{"compound": "EtCp adsorbed on Ir(100)", "method": "optB88-vdW//rev-vdW-DF2", "remark": "the same calculation in rev-vdW-DF2 missed its lab check", "formation energy (against CH4(g) and H2(g)) [eV]": 3.99}